Computed values

Compound & Case & Theory & Frequency of the lowest Γ-point optical mode (negative values denote imaginary frequencies) [cm⁻¹] \\
\hline
lonsdaleite-type Sn & -3% biaxial strain in the (11-20) plane & DFT (PBEsol) & 13.72 \\